Simulation summary

* cubic PdAs₂ (palladium diarsenide) (Pa3̄): isotropic Eliashberg theory in PBEsol isotropic Eliashberg Tc 0.0 K
* Sr2CaGe2N2 (P21/m): isotropic Eliashberg theory in r²SCAN isotropic Eliashberg Tc 0.0 K
* cubic Zr₄BN₃ (Pm3̄m): isotropic Eliashberg theory in r²SCAN isotropic Eliashberg Tc 5.3 K
* monoclinic scandium selenide Sc₅Se₇ (C2/m): isotropic Eliashberg theory in r²SCAN isotropic Eliashberg Tc 0.0 K
* orthorhombic Hf₃BN₂ (Immm): isotropic Eliashberg theory in r²SCAN isotropic Eliashberg Tc 0.7 K
* orthorhombic Ti₅ON₄ (Immm): isotropic Eliashberg theory in r²SCAN isotropic Eliashberg Tc 24.1 K
* trigonal vanadium tungsten aluminum carbide V₃WAl₂C₂ (P3m1): isotropic Eliashberg theory in r²SCAN isotropic Eliashberg Tc 0.0 K
* rhombohedral intermetallic TiTa₂Nb₂ (R3̄m), spin-orbit: if heavy: Eliashberg theory (on r²SCAN's linear response, with PBEsol's spin-orbit correction) isotropic Eliashberg Tc 15.2 K, Tc (anisotropic Eliashberg, r2SCAN, any SOC correction included) 15.3 K, electron-phonon coupling constant 1.33, logarithmic average phonon frequency ω_log in r2SCAN, including any spin-orbit correction 13.9 meV, electronic heat capacity coefficient calculated with r2SCAN, after any correction for spin-orbit interaction 37.75 mJ/(mol K²), clean-limit λL (r2SCAN, SOC-corrected where applicable) 57 nm
* Ti6ON5 (C2/m): isotropic Eliashberg theory in r²SCAN isotropic Eliashberg Tc 17.8 K
* Zr2CS (R-3m), spin-orbit: if heavy: isotropic Eliashberg theory in r²SCAN isotropic Eliashberg Tc 0.2 K
* cubic intermetallic TiCu₅ (F4̄3m): isotropic Eliashberg theory in r²SCAN isotropic Eliashberg Tc 6.7 K
* tetragonal Cu₂TeBr (I4̄2d): isotropic Eliashberg theory in r²SCAN isotropic Eliashberg Tc 3.5 K